Calculated properties

* intermetallic Pd5Au2Zn (space group I4/mmm): DFT-r2SCAN unscreened Drude plasma energy 5.45 eV, lowest principal unscreened plasma frequency 4.97 eV, −ε′/ε″ (633 nm) 0.67, solar-weighted absorptance of an optically thick sample 32 %, light transmittance τ_v of a 10 nm layer 30 %, hyperbolic bandwidth 0.00 eV
* calcium iron germanide (Ca3Fe2Ge4) (space group C2/m): DFT-r2SCAN NN Fe–Ge separation 2.39 angstrom, NN Ca–Ge separation 3.04 angstrom
* CsCdMn2Br8 (space group P-3): r²SCAN+U+rVV10 local magnetic moment on Mn 4.28 μB
* cesium scandium vanadium bromide (CsScVBr6) (space group P312): r²SCAN+U+rVV10 effective DOS N_v (T = 300 K) 1.2e+21 cm^-3, spacing between the uppermost valence band and the next one of like spin 0.00 eV, absolute energy difference between the majority- and minority-spin VBMs 1.59 eV